Simulation summary

At the HSE06 level, Ba on Hf's site next to interstitial H in monoclinic HfO2 (P21/c) (net spin 1 μB at charge -2 and 0 μB at charge -3) (remark: one charge is never the lowest (negative U); the host also self-traps holes; such energies were too low in their lab check) shows an E_em^vert (h⁺ capture, initial q = -3) of 1.07 eV and a Franck-Condon photoionization energy for hole release from charge -2 of 4.48 eV.